Q: What does r2SCAN meta-GGA give for Zn at the Σ13 (31-40)[0001] symmetric tilt grain boundary in hcp Ru (most stable site, one solute atom per 0.83 nm²)?
A: The shortest Zn-Ru distance from the solute is 2.43 Å, the Bader charge of the zinc solute is 0.24 e and the Voronoi cell volume of the Zn solute is 13.9 Å3.